formula & space group & system & theory & remark & result \\
\hline
orthorhombic Re$_{6}$Fe$_{6}$Al$_{3}$Ga intermetallic & Fmm2 & - & PET-OMat-S (machine-learned potential) & - & Debye temperature derived from elastic moduli 336.6 K \\
monoclinic barium bismuth oxide (Ba$_{5}$Bi$_{2}$O$_{2}$) & C2/m & (001) surface, 15.5 Å thin film & LDA & - & VBM depth below vacuum 1.95 eV \\
tetragonal Ti$_{4}$CrPd$_{3}$ intermetallic & P4/mmm & - & r²SCAN & - & lowest optical-branch frequency at the BZ center (negative for an imaginary mode) 57.57 cm⁻¹ \\
(11$\bar{2}$0)-oriented trigonal ordered Cd$_{0.5}$Hg$_{0.5}$S surface & P3m1 & 4.1 Å thin film & HSE06 & - & calculated band gap 2.73 eV \\
rhombohedral calcium silver fluoride (CaAgF$_{3}$) & R3c & (11$\bar{2}$0) surface, 8.9 Å thin film & HISS & doubtful: it includes the strain energy of another functional's geometry & surface energy γ 0.48 J m⁻² \\
rhombohedral YPt$_{2}$Al intermetallic & R$\bar{3}$m & (11$\bar{2}$0) surface, 4.3 Å thin film & HSE06 & - & workfunction 4.24 eV \\
tetragonal Ag$_{6}$SiSO$_{8}$ & I4$_{1}$/amd & Se substituting for Ag (5-fold site), site fraction 1/12 & PBEsol & - & substitutional energy 0.26 eV \\
rhombohedral ordered ZnSe$_{0.5}$Te$_{0.5}$ & R3m & neutral Zn monovacancy (site 2 of 8), supercell of 48 atoms & r²SCAN & - & average outward breathing displacement of the defect's nearest neighbours -0.046 Å; maximum change in position of a host atom 0.239 Å \\